First-principles data

α-Ge, Si_Ge–B_Ge pair | r2SCAN | lowest energy found at a separation of 4.01 Å relative to the nearest-neighbor pair (charge state -1) 0.05 eV | lowest energy found at a separation of 4.71 Å relative to the nearest-neighbor pair (charge state -1) 0.02 eV | lowest energy found at a separation of 5.68 Å relative to the nearest-neighbor pair (charge state -1) 0.03 eV
monoclinic NaSbAt4 (space group C2/m) | r2SCAN+rVV10 | 1L electron affinity 4.41 eV | overall nucleus-to-nucleus thickness of the 2D sheet 3.74 Å | monolayer strain on release from the crystal 0.0 % | interlayer d-spacing of the bulk 7.06 Å | minimum interlayer atom–atom distance 4.21 Å